DFT results

* Hg₃VSe₂F₆ (space group C2/m): r2SCAN+U+rVV10 formation energy -1.89 eV per atom